| Formula | System | Functional | Remark | Result |
|---|---|---|---|---|
| CF4 adsorbed on Si(100)-(2×1), with one F on each dimer atom | coverage 0.85 per nm², intact | rev-vdW-DF2//r2SCAN+rVV10 | not checked against measurements | adsorption energy (negative if bound) -0.17 eV |
| atomic Cl adsorbed on Mo(110) precovered with 8.0 Cl per nm² | 1.12 nm² cell | r2SCAN+rVV10//rev-vdW-DF2 | the same calculation in rev-vdW-DF2 missed its lab check on clean surfaces; the layer rearranges into a higher form than its reference, and a lower one may exist | adsorption energy (negative if bound) -3.47 eV; change in adsorption energy from the clean surface (positive if weaker) 1.10 eV |
| SnCl4/CoSi2(111) adsorption system, bare substrate with Si-Co-Si trilayer termination | not dissociated, surface concentration 0.91E14 cm-2 | r2SCAN+rVV10 | not checked against measurements; partly dissociated, with a bond stretched by over 18%; at best metastable, as a reacted form is lower in r2SCAN+rVV10 | adsorption energy (negative if bound) -1.84 eV |
| adsorbed SiH4 on a bare β-Si3N4 (10-10) surface | not dissociated, surface concentration 0.76E14 cm-2 | RPA+rSE@PBEsol//r2SCAN+rVV10 | not checked against measurements; at best metastable, as a reacted form is lower in r2SCAN+rVV10 | adsorption energy (negative if bound) -0.57 eV |
| SiH(CH3)3 adsorbed on Ir(111) | - | r2SCAN+rVV10//rev-vdW-DF2 | the same calculation in rev-vdW-DF2 missed its lab check | adsorption energy (negative if bound) -0.56 eV; formation energy (against CH4(g), SiH4(g) and H2(g)) 0.17 eV |
| TiBr4/TiN(100) with mixed N/Ti termination | - | optB88-vdW//rev-vdW-DF2 | the same calculation in rev-vdW-DF2 missed its lab check | adsorption energy (negative if bound) -3.94 eV; formation energy (against Ti(s), HBr(g) and H2(g)) -9.10 eV |
| adsorbed Cl atom on the bare (111) surface of copper | adsorbate surface density 1.14 × 10¹⁸ m⁻² | RPBE | the same calculation in r2SCAN+rVV10 missed its lab check | adsorption energy (negative if bound) -2.93 eV; adsorption energy (against half a free Cl2 molecule) -1.64 eV |
| (benzene)(1,3-cyclohexadiene)ruthenium adsorbed on hydroxylated monoclinic HfO2(-111), with 2.3 terminal OH and 2.3 bridging OH per nm² | not dissociated, surface concentration 0.76E14 cm-2 | rev-vdW-DF2//r2SCAN+rVV10 | not checked against measurements | adsorption energy (negative if bound) -0.72 eV |
| CH3CH2I on Ru(0001) | - | r2SCAN+rVV10//rev-vdW-DF2 | the same calculation in rev-vdW-DF2 missed its lab check | adsorption energy (negative if bound) -1.64 eV; formation energy (against CH4(g), HI(g) and H2(g)) -0.26 eV |
| HfCl4 on a free-standing WS2 monolayer | not dissociated, surface concentration 0.72E14 cm-2 | RPA@PBEsol//r2SCAN+rVV10 | not checked against measurements | adsorption energy (negative if bound) -0.40 eV |
| adsorbed F atom on the bare (110) surface of niobium | adsorbate surface density 0.81 × 10¹⁸ m⁻² | r2SCAN+rVV10 | this method missed its lab check | adsorption energy (negative if bound) -5.91 eV; adsorption energy (against half a free F2 molecule) -5.05 eV |
| XeF2 adsorbed on the hydroxylated (0001) surface of α-Al2O3, with 15.3 bridging OH groups per nm² | not dissociated, surface concentration 0.73E14 cm-2 | RPBE-D3//r2SCAN+rVV10 | not checked against measurements | adsorption energy (negative if bound) -0.49 eV |
| EtCOOH adsorbed on amorphous SiO2 with 4.1 Si-CH3 per nm² | not dissociated, surface concentration 0.69E14 cm-2 | rev-vdW-DF2//r2SCAN+rVV10 | not checked against measurements; one small patch, and a learned potential made the glass; at best metastable, as a reacted form is lower in r2SCAN+rVV10 | adsorption energy (negative if bound) -0.55 eV |
| atomic Cl adsorbed on fluorinated bixbyite Y2O3(111), with 9.3 F per nm² | coverage 0.52 per nm² | rev-vdW-DF2//r2SCAN+rVV10 | not checked against measurements; a self-trapped state could be lower; the gap nearly closes, so it's sensitive to the cell and method; one of several forms of this termination | adsorption energy (negative if bound) -1.41 eV; adsorption energy (against half a free Cl2 molecule) 0.00 eV |
| TiCl4 on anatase TiO2(101) after fluorination to 5.2 terminal and 5.2 bridging F per nm² | not dissociated, surface concentration 0.86E14 cm-2 | RPBE-D3//r2SCAN+rVV10 | not checked against measurements | adsorption energy (negative if bound) -0.39 eV |
| AlMe3 adsorbed on 4H-SiC(000-1), with one H on each top C atom | not dissociated, surface concentration 1.02E14 cm-2 | rev-vdW-DF2//r2SCAN+rVV10 | not checked against measurements; counts from the monomer, though the vapour can be largely dimers | adsorption energy (negative if bound) -0.42 eV |
| enol tautomer of acetylacetone adsorbed on bare Pd(111) | not dissociated, surface concentration 0.95E14 cm-2 | r2SCAN+rVV10 | this method missed its lab check | adsorption energy (negative if bound) -1.63 eV |
| H2S on an otherwise clean Pt(111) surface | not dissociated, surface concentration 0.94E14 cm-2 | vdW-DF2 | the same calculation in r2SCAN+rVV10 missed its lab check | adsorption energy (negative if bound) -0.70 eV |
| CH3OH adsorbed on Si-terminated NbSi2(10-12) | - | r2SCAN+rVV10//rev-vdW-DF2 | the same calculation in rev-vdW-DF2 missed its lab check | adsorption energy (negative if bound) -0.69 eV; formation energy (against CH4(g), H2O(g) and H2(g)) 0.59 eV |
| SiMe3Cl adsorbed on bare wurtzite ZnO(10-10) | not dissociated, surface concentration 0.75E14 cm-2 | rev-vdW-DF2//r2SCAN+rVV10 | not checked against measurements; at best metastable, as a reacted form is lower in r2SCAN+rVV10 | adsorption energy (negative if bound) -0.76 eV |
| cyclo[CH2CH2CH2CHCH] adsorbed on Ni/Si-terminated NiSi(010) (axes b < a < c) | - | RPBE//rev-vdW-DF2 | the same calculation in rev-vdW-DF2 missed its lab check | adsorption energy (negative if bound) -0.82 eV; formation energy (against CH4(g) and H2(g)) 4.55 eV |
| CH2CHOH on W(110) | - | r2SCAN+rVV10//rev-vdW-DF2 | the same calculation in rev-vdW-DF2 missed its lab check | adsorption energy (negative if bound) -2.34 eV; formation energy (against CH4(g), H2O(g) and H2(g)) 0.94 eV |
| H2(ads) on H-precovered Rh(111) with an H areal density of 7.9 × 10^14 cm⁻² | slab cell with a surface area of 1.01 nm² | r2SCAN+rVV10//rev-vdW-DF2 | the same calculation in rev-vdW-DF2 missed its lab check on clean surfaces; the slab's lower magnetic state isn't used | adsorption energy (negative if bound) -0.57 eV |
| SiCl4 adsorbed on Si-terminated NiSi2(111) precovered with 2.6 Me-amd per nm² | 1.54 nm² cell, Me-amd: N,N'-dimethylacetamidinate | rev-vdW-DF2 | this method missed its lab check on clean surfaces | adsorption energy (negative if bound) -0.40 eV |
| CH3CH2CH2CH3 adsorbate on RuAl(100), Al-terminated | - | r2SCAN+rVV10//rev-vdW-DF2 | the same calculation in rev-vdW-DF2 missed its lab check | adsorption energy (negative if bound) -0.39 eV; formation energy (against CH4(g) and H2(g)) 1.83 eV |
| AlH(CH3)2 adsorbate on the Al3Sc(111) slab with mixed Al–Sc termination and a pre-existing Al adlayer of 16.4 atoms/nm² | slab cell with a surface area of 1.16 nm² | RPBE//rev-vdW-DF2 | the same calculation in rev-vdW-DF2 missed its lab check on clean surfaces; the surface itself rearranges; the layer rearranges into a lower form than its reference; an adsorbed state may be short-lived | adsorption energy (negative if bound) -1.10 eV; change in adsorption energy from the clean surface (positive if weaker) -0.21 eV |
| SiCl(CH3)3 adsorbed on Co(0001) | - | optB88-vdW//rev-vdW-DF2 | the same calculation in rev-vdW-DF2 missed its lab check | adsorption energy (negative if bound) -0.65 eV; formation energy (against CH4(g), SiH4(g), HCl(g) and H2(g)) -1.03 eV |
| H2O adsorbed on bare C54-TiSi2(001) | coverage 0.64 per nm², intact | RPBE | not checked against measurements; the thin slab distorts; the surface is metastable, as it has a lower form | adsorption energy (negative if bound) -0.56 eV |
| Cl2/AlN(0001) with NH2 and NH3 on the top-layer Al atoms in a 3:1 ratio | not dissociated, surface concentration 1.00E14 cm-2 | RPBE-D3//r2SCAN+rVV10 | not checked against measurements; the slab has an unscreened polarization field | adsorption energy (negative if bound) -0.63 eV |
| HF adsorbed on GaN(0001), with H on three in four of the top Ga atoms | not dissociated, surface concentration 0.95E14 cm-2 | HSE06-D3//r2SCAN+rVV10 | not checked against measurements; the slab has an unscreened polarization field | adsorption energy (negative if bound) -0.75 eV |
| SiH2(NHtBu)2 adsorbed on bare monoclinic ZrO2(-111) | not dissociated, surface concentration 0.75E14 cm-2 | HSE06-D3//r2SCAN+rVV10 | not checked against measurements | adsorption energy (negative if bound) -2.76 eV |
| HF on Ni-terminated δ-Ni2Si(100), indexed with b < a < c | - | optB88-vdW//rev-vdW-DF2 | the same calculation in rev-vdW-DF2 missed its lab check | adsorption energy (negative if bound) -0.30 eV |